First-principles data

PET-OMat-S (machine-learned potential) predicts that Zr<sub>4</sub>PdNi in I422, no. 97 has a formation enthalpy of -0.39 eV per atom.

MACE-MPA-0+D3(BJ) (machine-learned potential) gives HfZr<sub>2</sub>Pt<sub>4</sub>Bi<sub>4</sub> in C2, no. 5 an average volume per atom of 24.4 Å^3/atom.